HSE06 on r²SCAN geometries run on InGaZnO4 quenched into the amorphous state at 270 K ps⁻¹, O atom (bonded to 1 In, 1 Ga and 1 Zn; to 2 In and 1 Ga without the defect; 2.52 Å from the defect) at an O vacancy (charge +2; the missing O was bonded to 1 In and 3 Zn; nearest metals Zn at 1.9 Å, Zn at 2.1 Å, In at 2.6 Å, Zn at 2.9 Å and Ga at 3.3 Å) (remark: such values missed their lab check; a learned potential made the glass; includes a lasting rearrangement of the glass; the sign means little, as η is near 1) finished: C_Q(¹⁷O) = 5.29 MHz
rev-vdW-DF2 run on MoO2I2/H2 process for Mo, MoO2I2(g) + 3 H2(g) → Mo(s) + 2 H2O(g) + 2 HI(g) (remark: this method missed its lab check, putting depositions too far uphill) finished: ZPE-uncorrected reaction energy (electronic energies only) = 0.58 eV, Gibbs free energy change at 200 °C for gaseous reactants and products each at 1 bar = 0.73 eV, Gibbs free energy change at 300 °C for gaseous reactants and products each at 1 bar = 0.70 eV, Gibbs free energy change at 400 °C for gaseous reactants and products each at 1 bar = 0.68 eV
rev-vdW-DF2 run on decomposition CH3CH2C* → CH3CHC* + H* over Ni-terminated δ-Ni2Si(100), indexed with b < a < c finished: stretched C-H bond length in the TS geometry (bond breaking) = 1.78 angstrom, imaginary frequency of the transition state (magnitude, rigid slab) = 584 1/cm, net Bader charge of the adsorbate at the transition state = -0.98 e, change in forward activation energy on including zero-point energy = -0.12 eV
r²SCAN + a Boltzmann size-effect model run on L21 Cu2TiAl, (110) single crystal, transport along [1-10], fully diffuse surface scattering (p = 0) (remark: not checked against measurements; its bulk resistivity comes from a calculation that missed its lab check) finished: electrical resistivity at T = 295 K for a square cross-section interconnect line with 5 nm width = 40.2 μΩ·cm, electrical resistivity at T = 295 K for a square cross-section interconnect line with 10 nm width = 27.0 μΩ·cm, electrical resistivity at T = 295 K for a square cross-section interconnect line with 20 nm width = 20.7 μΩ·cm